When SiHI adsorbed on Si-terminated PtSi(011) (axes b < a < c) is calculated with rev-vdW-DF2, the shortest bond from adsorbate Si to surface Si is 2.44 Å, the shortest bond from adsorbate Si to surface Pt is 2.48 Å, the Si-H bond length within the adsorbate is 1.50 Å and the Si-I bond length within the adsorbate is 2.53 Å.
We ran PBEsol on rescaled r2SCAN geometries on a suspended 0.45 nm diameter [001]-oriented nanowire of tetragonal TiAl in P4/mmm (indices of the four-atom cell, 4 atoms per repeat, as Al2Ti2, 300 K, current along the wire) (remark: not checked against measurements; very sensitive to the Fermi level) and found that its ballistic conductance (Fermi level shifted by -0.2 eV) is 1.92 G₀, its ballistic conductance (Fermi level shifted by -0.1 eV) is 1.52 G₀, its ballistic conductance (Fermi level shifted by +0.1 eV) is 2.91 G₀ and its ballistic conductance (Fermi level shifted by +0.2 eV) is 3.62 G₀.
When an O atom (bonded to 1 In and 3 Ga; to 1 In and 2 Ga without the defect; 3.92 Å from the defect) at an O vacancy holding two H (charge +2; as one H on metal and a hydroxyl; the missing O was bonded to 2 Ga and 1 Zn; nearest metals Ga at 2.0 Å, Zn at 2.1 Å, Ga at 2.5 Å, Ga at 3.1 Å and In at 3.4 Å) in InGaZnO4 in the amorphous state is calculated with HSE06 on r2SCAN geometries (remark: such values missed their lab check; a learned potential made the glass), the quadrupole coupling C_Q of ¹⁷O is -1.40 MHz.
When the band of the bend of OH bonded to Si (mixed with the motion of the slab's own bonds; Si-O stretch of OH bonded to Si; the higher in wavenumber of 2 such; 3 modes per cell) at the reacting site before the step O-H* + HfBr4 → O-HfBr3* + HBr on α-cristobalite SiO2(101) with a single-silanol density of 4.9 nm⁻² (in-plane cell area of 1.6 nm²) is calculated with DFT-PBEsol (remark: not checked against measurements), the infrared intensity (per cell, field normal to the surface) is 27 km/mol.
When an O atom (bonded to 3 Ga at 1.83 to 1.96 Å) in a-In–Ga–Zn–O with cation ratio In:Ga:Zn = 1:3:2 (quenched structure 1, no defects) is calculated with r2SCAN with semicore states (remark: such values missed their lab check; a learned potential made the glass), the quadrupole coupling C_Q of ¹⁷O is 4.42 MHz.
We ran DFT (r2SCAN) on an O atom (of a hydroxyl; neighbours In at 2.16 Å (which has 6 O), In at 2.20 Å (5 O), Ga at 2.26 Å (6 O); H at 0.989 Å; 0.99 Å from the defect) at interstitial H (charge +1; as a hydroxyl; nearest metals Ga at 2.3 Å, In at 2.5 Å, In at 2.5 Å, Ga at 2.7 Å and Ga at 2.9 Å) in a-InGaO (In:Ga = 1:2) (remark: not checked against measurements; a learned potential made the glass; without the cell's charged background, about 0.2 eV higher per unit of positive charge; with the core hole its sign may differ) and found that its initial-state O 1s binding-energy shift (relative to its element's mean in the defect-free film) is 0.68 eV and its initial-state O 1s binding-energy shift (relative to the same atom without the defect) is 1.03 eV.
When the reaction C (second layer) + Si (top layer) → C (top layer) + Si (second layer) (direct exchange between the top two layers; the two bonded atoms swap places directly, with no adatom or vacancy to help) on 2×1-reconstructed clean Si(001) surface at −3.0% biaxial in-plane strain (A = 2.22 nm² per surface cell) is calculated with r2SCAN+rVV10 (remark: not checked against measurements; a bare dimer is flat rather than buckled in some state), the reaction energy is -0.14 eV and the reaction energy (to the product, at the best site found) is -0.30 eV.
When the reaction [C6H5N]H* + Ru(EtCp)2 → [C6H5N]Ru(EtCp)* + EtCpH (Ru(EtCp)2 = bis(ethylcyclopentadienyl)ruthenium) at a full inhibitor layer of aniline (bound by aniline + OH* → C6H6N* + H2O; 4.2 per nm²), less one molecule per cell, on amorphous HfO2 with 6.7 OH per nm² (1.19 nm² cell) is calculated with HSE06-D3(BJ)//r2SCAN+rVV10 (remark: not checked against measurements; one patch of a glass that a learned potential made), the transition-state energy (relative to the separated reactants) is 2.26 eV, the activation barrier (from the adsorbed state) is 3.13 eV, the reaction energy (from the separated reactants to the adsorbed products) is 1.74 eV and the reaction energy (from the separated reactants to the separated products) is 1.94 eV.
We ran r2SCAN-D4/SMD//B3LYP-D4 with no outer waters and a literature proton hydration energy on the aqueous half-reaction [Fe(CN)(H2O)5]²⁺ + e⁻ ⇌ [Fe(CN)(H2O)5]⁺ (ligand, in any protonation state: cyanide) (remark: the same calculation in ωB97M-V/SMD missed its lab check; the method's mean absolute error on like measurements is 0.26 V) and found that its standard reduction potential vs SHE is 1.05 V.
We ran PBE0-D3(BJ)//ωB97X-D3(BJ) on gaseous TiCpBr (name: bromo(cyclopentadienyl)titanium) (remark: not checked against measurements; a ground state's spin is unsure) and found that its adiabatic electron affinity is 0.69 eV and its anion vertical detachment energy is 0.73 eV.
When the etch step (*N)2SiF2 + HF(g) + NH3(g) → (*N)SiF3 + *NH + NH3(g) (HF breaking the Si-N back bond, with NH3 as the proton's relay; once the site has reacted with 1 HF; the site also has a dative bond to *NH2) on β-Si3N4(0001) (OH: 6.0 nm⁻², NH: 6.0 nm⁻²) (simulation cell of 1.50 nm²) is calculated with RPBE//r2SCAN+rVV10 (remark: r2SCAN+rVV10 missed its lab check on barriers; a higher saddle may lie on the way; a lower path may exist; the saddle covers only a later part of the step; the surface is metastable, as it has a lower form), the transition-state energy (relative to the separated reactants) is 0.94 eV.
We ran r2SCAN+rVV10 on a single copper adatom on a bare TiC(100) surface (unreacted adsorbed state) (remark: this method missed its lab check) and found that its binding energy against the free atom (positive if bound) is 2.62 eV.
We ran r2SCAN+rVV10 on a short-circuited W(110)/Hf0.5Zr0.5O2(001)/W(110) capacitor with a polar Pca2_1 film (10 cation planes thick, ordered alloy, bcc W strained to fit the film, abrupt single-domain model, polarization counted from cubic fluorite, planes counted from the interface that the polarization points away from) (remark: not checked against measurements) and found that its density of states at the Fermi level in cation plane 7 is 5.3e-05 per eV per cation, its density of states at the Fermi level in cation plane 8 is 0.00064 per eV per cation, its density of states at the Fermi level in cation plane 9 is 0.0087 per eV per cation and its density of states at the Fermi level in cation plane 10 is 0.22 per eV per cation.
We ran B2GP-PLYP-D3(BJ)//ωB97X-D3(BJ) on the gas-phase ion-pair formation e⁻ + 1,3-C4H6 → C2H3⁺ + C2H3⁻ + e⁻ (parent molecule: 1,3-butadiene) (remark: not checked against measurements) and found that its thermochemical threshold energy at 0 K is 12.90 eV.
We ran scalar-relativistic CCSD(T) on the titanium–rhenium neutral-atom pair in isolation (lowest potential curve found, separated-atom asymptote set to zero) (remark: not checked against measurements) and found that its interaction energy (0.9 Å apart) is 214.7 eV.
When the initial uptake of tricarbonyl(cycloheptatriene)molybdenum after the inhibitor acetylacetone (enol) (100 Pa; a full layer wherever it stays) on clean (110) surface of molybdenum in comparison with amorphous SiO2 bearing 4.1 OH per square nanometer (P_prec = 10 Pa) is calculated with transition-state theory on r2SCAN+rVV10 (no better than guessing on published processes) (remark: this method missed its lab check on sticking probabilities; first steps on ideal surfaces, not a film's selectivity; one patch of a glass that a learned potential made; the slab has a lower form; this approach missed its lab check on selectivity; uptake on Mo(110) may be too high; uptake on SiO2 may be too low), the log10 of the uptake rate on Mo(110) over that on SiO2 (150 °C) is -20.4.
When the reaction SiCl3F* → SiCl3* + F* on Ni-terminated δ-Ni2Si(100) (axes b < a < c) is calculated with RPBE//rev-vdW-DF2 (remark: not checked against measurements), the reaction energy (each species adsorbed separately) is -0.29 eV.
We ran optB88-vdW//rev-vdW-DF2 on atomic hydrogen adsorbed on molybdenum (110) with boron preadsorbed at 24.0 atoms/nm² (in-plane cell area 1.75 nm²) (remark: the same calculation in rev-vdW-DF2 missed its lab check on clean surfaces; the search may have missed a lower arrangement of the layer) and found that its formation energy (against H2(g)) is -0.80 eV.
We ran RPBE on r2SCAN+rVV10 geometries on single W atom on a freestanding h-BN monolayer with a tetravacancy made by removing one nitrogen atom and its three nearest neighbours (remark: the same calculation in r2SCAN+rVV10 missed its lab check) and found that its binding energy (at its deepest site, against the free atom, positive if bound) is 10.19 eV, its energy relative to the free atom (at the transition state for passing through) is -10.18 eV, its energy relative to an adatom on the pristine sheet (at its deepest site) is -10.31 eV and its energy relative to an adatom on the pristine sheet (at the transition state for passing through) is -10.30 eV.
We ran B2GP-PLYP-D3(BJ)//ωB97X-D3(BJ) on the gas-phase dissociative ionization e⁻ + Ti(SiMe3)Cl3 → TiCl3 + SiMe3⁺ + 2 e⁻ (remark: not checked against measurements) and found that its thermochemical threshold energy at 0 K is 8.25 eV.
When the reaction Hf(NMe2)4 → Hf(NMe2)3* + NMe2* (Hf(NMe2)4 = tetrakis(dimethylamido)hafnium) at a full inhibitor layer of pivalic acid (bound by tBuCOOH → C5H9O2* + ½ H2; 3.8 per nm²) on bare Ru(0001) (1.57 nm² cell, gas at 10 Pa) is calculated with transition-state theory on optB88-vdW//r2SCAN+rVV10 (remark: not checked against measurements; from a constrained structure, not a true saddle; the final products' energy is unknown; with estimated vibrations), the log10 of the net rate per site in s⁻¹, ignoring competing reactions (150 °C) is -58.7, the log10 of the net rate per site in s⁻¹, ignoring competing reactions (250 °C) is -48.8 and the log10 of the net rate per site in s⁻¹, ignoring competing reactions (350 °C) is -42.0.
When the gas-phase dissociative electron attachment e⁻ + GaF3(NHMe2) → GaF3⁻ + HNMe2 is calculated with B2GP-PLYP-D3(BJ)//ωB97X-D3(BJ) (remark: not checked against measurements), the thermochemical threshold energy at 0 K is 0.08 eV.
When MAX-phase V2GaC (orientation-averaged, single crystal, diffuse surface scattering (p = 0)) is calculated with RPBE + a Boltzmann size-effect model (remark: not checked against measurements; its bulk resistivity comes from a calculation that missed its lab check), the square-wire resistivity at 295 K (5 nm wide) is 49.9 μΩ cm, the square-wire resistivity at 295 K (10 nm wide) is 36.4 μΩ cm, the square-wire resistivity at 295 K (20 nm wide) is 29.7 μΩ cm and the square-wire resistivity at 295 K (50 nm wide) is 26.0 μΩ cm.
When an adlayer of MoCp on Si-terminated hexagonal MoSi2(10-11) (in-plane cell area 1.78 nm²) is calculated with r2SCAN+rVV10//rev-vdW-DF2 (remark: not checked against measurements; the surface itself rearranges; may be far too high, as forms that rebuild the surface were set aside), the mean formation energy per adsorbate (3.9 per nm², against Mo(s), CH4(g) and H2(g)) is 5.23 eV.